DFT results

According to r²SCAN+rVV10, a full inhibitor layer of butanal (bound by butanal → C4H7O* + ½ H2) on bare TiN(100) (1.78 nm² cell, 5.6 molecules per nm²) has a ⟨d(O–Ti)⟩ for bonds to the surface of 1.87 angstrom, a ⟨d(C–Ti)⟩ for bonds to the surface of 2.59 angstrom, an average Bader charge on each molecule's largest adsorbed fragment of -0.57 e and a change in the cell's dipole moment from the uninhibited surface (positive if its positive end points outward) of -0.85 e Å.